Simulation summary

Task: estimate the SCAN result for Al2Ga2ScN5 [R3m] (at 5 GPa) (remark: doubtful).
Answer: me* 0.26 m₀

Q: What does r2SCAN+D3(BJ) give for W5S6Se4 [Cm] (remark: doubtful)?
A: The me* is 0.56 m₀.

Q: What does GGA-PBEsol give for ordered Sn0.1Si0.4Ge0.5 [Cm] (+2.4% uniaxial strain along [001], other dimensions held) (remark: doubtful: the gap is so narrow that the bands may be inverted)?
A: The me* is 0.13 m₀.

Task: estimate the PBE+D3(BJ) result for AlBNP [P-6m2].
Answer: me* 0.26 m₀

Task: estimate the r²SCAN result for Zn3CdSeTe3 [P3m1] (at 3 GPa).
Answer: me* 0.14 m₀

Q: What does GFN1-xTB (tight binding) give for PbSi4C5 [R3m]?
A: The me* is 0.67 m₀.

Task: estimate the GGA-PBE result for Ti2PbSrO6 [Pmm2] (remark: doubtful).
Answer: me* 0.95 m₀

Q: What does revPBE give for TiCdTl2Te4 [I-42m] (remark: doubtful)?
A: The me* is 0.42 m₀.